Computed values

ωB97M-V/SMD//B3LYP-D4 run on first intermediate in the aqueous cleavage of the Si-F bond of Si(SiH3)3-F (a cluster model of silicon after a halogen's etch) by water, 4 further explicit waters, in pure water, associative path; at this point: adduct finished: Si-F Wiberg bond order (bond to the leaving group) = 0.48, intrinsic atomic orbital charge on the central Si = 0.54 e, intrinsic atomic orbital charge on the leaving F = -0.64 e, Si-O Wiberg bond order (new bond) = 0.19